DFT results

## H2 adsorbed on bare Ni(111), coverage 1.20 per nm², intact
RPBE results
remark: partly dissociated, with a bond stretched by over 18%; at best metastable, as a reacted form is lower in r2SCAN+rVV10
shortest bond length between an H atom of the adsorbate and an Ni atom of the surface: 1.61 Å